According to ωB97X-D3(BJ), the gas-phase protolysis Pt(MeCp)(CH3)3 + HBr → Pt(MeCp)(CH3)2Br + CH4 has a Pt-Br bond length in the first product (bond formed by the reaction) of 2.44 Å, a Mayer bond order of the new Pt-Br bond in the first product of 0.75, a Hirshfeld charge of Pt in the first product of 0.48 e, a H-C bond length in the second product (bond formed by the reaction) of 1.10 Å and a Mayer bond order of the new H-C bond in the second product of 1.00.